Computed values

* silicon (Si), magnesium substitutional, charge -1, spin 1/2, about C3v symmetry, nucleus: Si with 4 Si at 2.35 to 2.36 Å, 3.65 Å from the atom with the most spin, mean of 3 alike: r2SCAN on HSE06 geometries (remark: the isotropic part lacks core polarization) isotropic hyperfine interaction with the ²⁹Si nucleus -23.0 MHz, ²⁹Si anisotropic hyperfine parameter b (with A∥ = a + 2b) -4.87 MHz